Simulation summary

1. P63/mmc Hf(10-11) on Ia-3 La2O3(110): r2SCAN+rVV10 with HSE06 band edges (remark: this method failed a lab check: a barrier's change between two metals on one substrate) Schottky barrier height for electrons 0.643 eV, Schottky barrier height for holes 4.27 eV
2. P4/nmm BaZrN₂(001)/Pnma Ca₂Si(100) interface: r2SCAN+rVV10 work of separation per unit area 1.22 J/m2, shortest film–substrate distance 2.29 Å, interface dipole -1.44 eV
3. P6₃/mmc Ta₂AlC(0001) contact on I-4 ZnGa₂Se₄(100): r2SCAN+rVV10 with HSE06 band edges (remark: this method failed a lab check: a barrier's change between two metals on one substrate) Schottky barrier height for electrons 1.66 eV, Schottky barrier height for holes 0.764 eV
4. AlGaSb₂(001) covered by Rh: r2SCAN with HSE06 band edges (remark: this method failed a lab check: a barrier's change between two contacts on one III–V crystal; this method failed a lab check: a barrier's change between two nitrides or other such compounds on Si or Ge) Schottky barrier height for electrons 0.591 eV, Schottky barrier height for holes 0.257 eV
5. yttrium telluride Y₂Te₃ [R-3m]: r2SCAN+D4 theoretical direct band gap 2.00 eV
6. a-La₀.₈Zr₀.₂O₁.₆/GaN stack: r2SCAN with hybrid band edges (remark: a learned potential made the glass; this method failed a lab check: barrier for electrons) conduction band offset (La₀.₈Zr₀.₂O₁.₆ minus GaN) 1.88 eV
7. Au(001) on YF3(010) (β-YF3 structure): r2SCAN+rVV10 (remark: this method failed a lab check: a work of adhesion's change between two substrates) interface separation energy 0.380 J/m2, work of adhesion (limited to the metal's work of cohesion) 0.377 J/m2, equilibrium contact angle 137 degrees
8. P6₃/mmc PtSn(10-10) contact on Ia-3 La₂O₃(110): r2SCAN+rVV10 with HSE06 band edges (remark: this method failed a lab check: a barrier's change between two metals on one substrate) Schottky barrier height for electrons 1.61 eV, Schottky barrier height for holes 3.30 eV
9. P4/nmm SmSF(001)/F-43m ZnSe(110) interface: r2SCAN+rVV10 work of separation per unit area 0.662 J/m2, shortest film–substrate distance 2.42 Å, interface dipole -0.269 eV
10. Au(001)–ZrO₂(001) (baddeleyite structure) interface: r2SCAN+rVV10 with HSE06 band edges Schottky barrier height for electrons 1.71 eV [experiment: Au on ZrO2: Schottky barrier for electrons 3.5 eV (ALD film on (100) Si, internal photoemission)]
11. V3Ni on amorphous ZrO2: r2SCAN with HSE06 band edges (remark: a learned potential made the glass; doubtful) Schottky barrier height for holes 3.86 eV
12. Pm-3m YAg(110)/R3m InGaZnO₄(11-20) interface: r2SCAN+rVV10 shortest film–substrate distance 2.09 Å, interface dipole -0.511 eV